DFT results

Ba4Ru4As3PF4 (I4mm) was studied in vdW-DF-C09 (remark: doubtful: it includes the strain energy of another functional's geometry), where its mixing energy relative to BaRuPF and BaRuAsF in the P4/nmm structure equals -1.412 meV/atom.